First-principles data

| compound | symmetry | system | method | remark | energy of substitution [eV] |
|---|---|---|---|---|---|
| chalcopyrite magnesium silicon arsenide | - | Cu at the Si position (CuSi), 1 in every 10 substituted | r2SCAN+rVV10 | doubtful: it includes the strain energy of another functional's geometry | 2.57 |
| tetragonal LaRu2Zn2C | P4/mmm, no. 123 | Si at the C position (SiC), 1 in every 4 substituted | AM05 | doubtful: it includes the strain energy of another functional's geometry | -0.02 |
| cubic Ir3Sn7 | Im-3m, no. 229 | Fe at the Ir position (FeIr), 1 in every 12 substituted | DFT (r2SCAN) | - | 1.60 |
| Zr2W2C3 | R-3m | Mo substituting for W, 1 in 8 | hybrid DFT (HSE06) | - | -0.12 |
| ilmenite-type zinc metatitanate | R-3, no. 148 | Mg at the Ti position (MgTi), 1 in every 8 substituted | r2SCAN+D3(BJ) | - | 6.47 |
| monoclinic PbSnSSe | P21/m, no. 11 | P at the Se position (PSe), 1 in every 8 substituted | r2SCAN+rVV10+SOC | doubtful: it includes the strain energy of another functional's geometry | 1.23 |
| rhombohedral CrRu2Sn | R-3m, no. 166 | Ga at the Sn position (GaSn), 1 in every 8 substituted | PET-OMat-S (machine-learned potential) | - | -0.39 |
| cubic tetracalcium trialuminate (Ca4Al6O13) | I-43m, no. 217 | In at the Ca position (InCa), 1 in every 8 substituted | DFT-PBEsol | - | 4.55 |
| monoclinic Hf3Ta4NbC8 | Cm, no. 8 | N at the C position (NC) (site 2 of 8), 1 in every 24 substituted | DFT (LDA) | doubtful: it includes the strain energy of another functional's geometry | -2.54 |
| orthorhombic La2CuGa4Al3 | C222, no. 21 | Fe at the Al position (FeAl) (5-fold site), 1 in every 9 substituted | DFT (r2SCAN) | - | 0.60 |
| triclinic Sn5SiGe6 | P1, no. 1 | Pb at the Sn position (PbSn) (next to 3 Ge and 1 Sn), 1 in every 10 substituted | PET-MAD-S 1.6 (machine-learned potential) | - | 0.43 |
| tetragonal ScNbAs | P4/nmm, no. 129 | Ti at the Sc position (TiSc), 1 in every 8 substituted | PET-OMAD-S (machine-learned potential) | - | 0.66 |
| tetragonal BaSr4Ca4 | I4/mmm, no. 139 | La at the Sr position (LaSr), 1 in every 12 substituted | DFT-PBEsol | - | 0.59 |
| rhombohedral Sc4Ni2ZnGa | R-3m, no. 166 | Pt at the Ni position (PtNi), 1 in every 8 substituted | DFT (r2SCAN) | - | -1.86 |
| tetragonal CrNi8 | I4/mmm, no. 139 | Zn at the Ni position (ZnNi) (next to 1 Cr and 11 Ni), 1 in every 24 substituted | DFT-PBEsol | - | -0.36 |
| monoclinic ordered Sc0.375Ga0.125Al0.5N | Cm, no. 8 | Sr at the Sc position (SrSc) (site 1 of 3), 1 in every 6 substituted | vdW-DF-cx | doubtful: it includes the strain energy of another functional's geometry | 4.84 |